Calculated properties

Task: estimate the PBEsol result for SnAl₅Ru₆ in Cmmm, #65.
Answer: volume 13.7 Å³/atom

Q: What does PBEsol give for HfY₂O₅ in Cmcm, #63?
A: The volume is 15.2 Å³/atom.